DFT results

La<sub>3</sub>Sb<sub>2</sub>S(10-10) slab (space group P-3m1, trigonal), 15.3 Å slab; r2SCAN; mean distance to the closest neighbouring atom: 3.029 Å; vertical distance between the film's topmost and bottommost nuclei: 14.27 Å; shortest interatomic distance d<sub>min</sub>: 2.769 Å
LaRhNiP<sub>2</sub>(1 0 0) slab (space group P4/nmm, tetragonal), 12.2 Å slab; r2SCAN; mean distance to the closest neighbouring atom: 2.426 Å; vertical distance between the film's topmost and bottommost nuclei: 10.82 Å; shortest interatomic distance d<sub>min</sub>: 2.157 Å
YbNi<sub>4</sub>P<sub>2</sub>(0 0 1) slab (space group P4<sub>2</sub>/mnm, tetragonal), 7.1 Å slab; r2SCAN; mean distance to the closest neighbouring atom: 2.292 Å; vertical distance between the film's topmost and bottommost nuclei: 5.714 Å; shortest interatomic distance d<sub>min</sub>: 2.175 Å
CdHgS<sub>2</sub>(0 1 0) slab (space group Pmc2<sub>1</sub>, orthorhombic), 21.5 Å slab; HSE06; mean distance to the closest neighbouring atom: 2.520 Å; vertical distance between the film's topmost and bottommost nuclei: 19.61 Å; shortest interatomic distance d<sub>min</sub>: 2.402 Å